Computed values

MnAu6Ge [I4/mmm] | r2SCAN meta-GGA | Mn-site V_zz -1.78 ×10²¹ V/m² | η_Q(Mn) 0.00 | Mn quadrupolar coupling magnitude 14.2 MHz | highest ν_NQR(Mn) 4.27 MHz | Ge-site V_zz -2.72 ×10²¹ V/m² | η_Q(Ge) 0.00
V₂Hf₃Ge₃ [P6₃/mcm, no. 193] | r2SCAN meta-GGA | Hf-site V_zz 9.91 ×10²¹ V/m² | η_Q(Hf) 0.89 | Hf quadrupolar coupling magnitude 808 MHz | highest ν_NQR(Hf) 159 MHz | V-site V_zz -1.12 ×10²¹ V/m² | η_Q(V) 0.00